Computed values

We ran r2SCAN+D3(BJ)+SOC on δ′-NbN (P63/mmc) and found that its D(E) averaged from about 0.4 eV below to about 0.4 eV above E_F is 0.189 states/eV per atom. When ZrPtSi (P63mc) is calculated with TM, the D(E) averaged from about 0.4 eV below to about 0.4 eV above E_F is 0.266 states/eV per atom. When VSiO₃ (C2/c) is calculated with HSE06 (remark: not the ground state), the net spin moment is 0.60 μB per atom. We ran r2SCAN+rVV10 on a neutral Mn-on-W antisite defect (site 1 of 2) in Mn₃WO₆ (R3̄) (40-atom cell, chemical potentials of the pure elements) (remark: not the ground state) and found that its E_f is 0.98 eV. We ran HISS on the (010) surface of Y₂LuScO₆ (P2₁/c) (10.9 Å thick layer) and found that its theoretical direct gap E_g,dir is 5.540 eV. When the (001) surface of Mg₂GaAl₂ (P2/m) (6.9 Å thick layer) is calculated with HSE06 (remark: doubtful: it includes the strain energy of another functional's geometry), the specific surface energy is 0.79 J m-2. When Hf₃Au₂CuAl₃ (P6̄2m) is calculated with r²SCAN, the lattice parameter a is 6.736 angstrom, the c-axis lattice parameter is 4.011 angstrom, the crystallographic density D_x is 11.32 g cm⁻³, the mean nearest-neighbour (NN) spacing is 2.644 angstrom and the minimum interatomic distance is 2.573 angstrom. When ReMoAu10 (Imm2) is calculated with r²SCAN, the crystallographic density D_x is 18.18 g cm⁻³, the mean nearest-neighbour (NN) spacing is 2.804 angstrom, the lattice parameter a is 8.598 angstrom, the cell length b is 9.645 angstrom, the c-axis lattice parameter is 4.961 angstrom and the average distance from Mo to its 12 nearest neighbors is 2.887 angstrom. When a (110) film of CsSnS3 (about 7 Å thick, with Te for the outermost S) is calculated with HSE06, the valence band maximum below the vacuum level is 5.53 eV. We ran r²SCAN on the (100) surface of Hf5C4N (C2/m) (9.4 Å film) and found that its theoretical bandgap energy is 0.00 eV. We ran r²SCAN on Sr2Sn3O8 (C2/m) and found that its formation energy from the elements is -2.35 eV per atom. We ran PBEsol on the (11-20) surface of Na2Li2SrP2 (R-3m) (11.1 Å film) and found that its valence band maximum below the vacuum level is 3.54 eV. We ran GW (G₀W₀@r2SCAN) on V substituting for S (4-fold site) in MgS2O7 (P-1) (1 in 8) and found that its theoretical occupied-unoccupied gap is 3.689 eV. We ran LDA on the (112̄0) surface of Ga₃Al₂P₄Sb (R3m) (7.9 Å thick layer) and found that its theoretical direct gap E_g,dir is 1.229 eV. We ran r2SCAN+SOC on the (112̄0) surface of La₂AgSi₃ (P6̄m2) (6.3 Å thick layer) and found that its E_vac − E_F is 3.75 eV. When the (112̄0) surface of Co₂BiO₆ (P3̄1m) (4.9 Å thick layer) is calculated with HSE06, the net spin moment is 0.33 μB per atom.